DFT results

With PET-OMAD-S (machine-learned potential), we obtain for Cd$_{4}$PbSe$_{5}$ [#44] (-0.75% biaxial strain in the (010) plane) a cell volume per atom of 29.8 Å^3/atom. Calculations on GaAlAs2 [C222] with HSE yield a calculated bandgap energy of 1.75 eV. With rVV10, we obtain for GaIn$_{3}$Se$_{3}$S [#156] (remark: without LO-TO splitting) a maximum zone-center phonon frequency (no LO-TO splitting) of 257 1/cm. In the lab, unstrained MnTe (B8, P63/mmc) shows an optical gap of 1.3 eV. With GGA-PBEsol, we obtain for NiAs-type manganese telluride (-3% biaxial strain in the (0001) plane) a calculated bandgap energy of 0.00 eV.